First-principles data

Cs2RhClBr5 (I4mm) was studied in AM05 (remark: doubtful: it includes the strain energy of another functional's geometry), where its E_f equals -1.1 eV/atom.
Within PBEsol, Al5As3Sb2 (Imm2) (+2% biaxial strain in the (001) plane) is found to have an energy difference ΔE with respect to the unstrained lattice of 5.621 meV atom⁻¹ and an average in-plane stress (tensile positive) of 1.763 GPa.
rhombohedral titanium selenide (Ti2Se3) (R-3c, rhombohedral) (+1% biaxial strain in the (0001) plane) was studied in GFN1-xTB (tight binding), where its cell volume per atom equals 20 Å^3/atom.
Within r2SCAN, orthorhombic Ba8Sb3P (Amm2, orthorhombic) is found to have a mass density of 4.965 g/cm³, a mean nearest-neighbour distance of 3.458 Å, a lattice parameter a of 7.319 Å, a unit cell dimension b of 7.311 Å, a unit-cell edge length c of 18.69 Å and a mean nearest-neighbour (NN) distance of antimony for a coordination number of 9 of 3.676 Å.
Within r2SCAN, trigonal lithium indium ditelluride (P-3m1, trigonal) (at 2 GPa) is found to have a cell volume per atom of 26 Å^3/atom.
Within r2SCAN+D3(BJ), cubic Mg2SiS4 (Fd-3m, cubic) is found to have an E_f of -1.3 eV/atom.
Within LDA, hexagonal lanthanum palladium copper germanide (La2PdCuGe2) (P-6m2, hexagonal) (remark: doubtful: it includes the strain energy of another functional's geometry) is found to have an E_f of -0.8 eV/atom.
Within MACE-MPA-0 (machine-learned potential), tetragonal strontium cadmium oxide (Sr4CdO5) (I4/mmm, tetragonal) is found to have a GH of 56.08 GPa, a Young's modulus (Voigt–Reuss–Hill average) of 138.8 GPa, an elastic tensor component C11 of 154.6 GPa, an elastic tensor component C12 of 52.53 GPa, an elastic tensor component C13 of 51.83 GPa and an elastic tensor component C33 of 171.5 GPa.
hexagonal vanadium zinc aluminum carbide (V4ZnAlC2) (P-6m2, hexagonal) was studied in OFR2 (remark: doubtful: it includes the strain energy of another functional's geometry), where its E_f equals -0.5 eV/atom.
trigonal Sr3OS2 (P-3m1, trigonal) was studied in evGW@r2SCAN, where its calculated energy band gap equals 4.4 eV.
Within MACE-MPA-0 (machine-learned potential), rhombohedral lanthanum nickel aluminum germanide (LaNiAl4Ge2) (R-3m, rhombohedral) is found to have a cell volume per atom of 20 Å^3/atom.
Within LDA, tetragonal intermetallic VRuPt2 (P4/mmm, tetragonal) is found to have a D(E) averaged from about 0.4 eV below to about 0.4 eV above EF of 1.038 states/eV per atom, a spin polarisation in the vicinity of the Fermi level of 15.58 % and a largest local spin magnetic moment μ_spin of 0.340 μB.